We ran GGA-PBEsol on the band of the bend of NH bonded to three Al (the 2nd highest in wavenumber of 4 such; one mode per cell) at the reacting site after the step N-H* + SiMe3(NMe2) → N-SiMe3* + HNMe2 on AlN(10-10), with one NH2 on each top Al and one H on each top N (0.9 nm² cell) (remark: not checked against measurements; the product may have lower forms) and found that its infrared band strength per cell for out-of-plane polarisation is 0.5 km/mol.